Mo-site-doped 2H-MoS₂ (P63/mmc) with an atomic ratio Sn/(Mo + Sn) of 4.17% (7.7×10²⁰ cm⁻³) (bulk layered, fixed cell of the undoped crystal (r2SCAN+rVV10), periodic neutral dopants, C2v site, SOC excluded) was studied in LAK on r²SCAN+rVV10 geometries (remark: not checked against measurements; another form is close in energy, and other methods may prefer it), where its computed gap between the doped cell's filled and empty bands (at the sampled k-points) equals 0.210 eV.
heavily tellurium-doped 4H-SiC (P6_3mc) with 1.56% carbon-site substitution (7.6×10²⁰ cm⁻³) (supercell with periodic neutral dopants, hexagonal site, 4 nearest-neighbour Si, lattice vectors of the undoped host (r2SCAN), site symmetry m, scalar-relativistic (no SOC)) was studied in HSE06 on r²SCAN geometries (remark: not checked against measurements; another form is close in energy, and other methods may prefer it), where its computed gap between the doped cell's filled and empty bands (at the sampled k-points) equals 0.591 eV.
In₂O₃ (cubic, Ia-3) with 4.17% Se occupancy of the O sublattice (1.9×10²¹ cm⁻³) (neutral dopants in a periodic supercell, undoped r2SCAN lattice parameters, without SOC) was studied in HSE06 on r²SCAN geometries (remark: not checked against measurements; other states lie between the host-like edges), where its computed gap between the doped cell's filled and empty bands (at the sampled k-points) equals 1.875 eV.
Within LAK on r²SCAN geometries, AlSb:O (F-43m, N_O = 2.7×10²⁰ cm⁻³, 1.56% of Sb sites) (neutral-dopant supercell, cell held at the pristine r2SCAN+rVV10 lattice, point symmetry 3m at the site, spin-orbit coupling omitted) (remark: not checked against measurements; other states lie between the host-like edges) is found to have a computed gap between the doped cell's filled and empty bands (at the sampled k-points) of 0.445 eV.